Rh atom occupying an Hf site in amorphous Hf41Si11N48, mean over sites
functional: RPBE on r2SCAN geometries
remark: not checked against measurements; a learned potential made the glass; some hops don't start from their lowest state; sites were chosen for an easy hop of the host's atom
vacancy-mediated migration barrier into an adjacent Hf vacancy: 0.82 eV

reaction 2 RuCp2(g) + 3 SiH2I2(g) → Ru2Si3(s) + 10 C2H2(g) + 3 H2(g) + 3 I2(g)
functional: r2SCAN+rVV10//rev-vdW-DF2
remark: this method missed its lab check, putting depositions too far uphill
ΔE_elec of reaction: 23.19 eV
Gibbs free energy of reaction at 200 °C and 1 bar partial pressure of each gas: 14.09 eV
Gibbs free energy of reaction at 300 °C and 1 bar partial pressure of each gas: 12.40 eV
Gibbs free energy of reaction at 400 °C and 1 bar partial pressure of each gas: 10.69 eV